Simulation summary

| compound | space group | method | result |
|---|---|---|---|
| tetragonal MoFeIr2 | P4/mmm | PBEsol+DMFT | largest paramagnetic-state d-shell local moment at long times 0.411 μB; largest instantaneous d-shell moment m_inst 1.871 μB; quasiparticle mass renormalisation 1.317 |
| CsTlPdSe2 | Imm2 | DFT-LDA | volume 27.7 Å³/atom |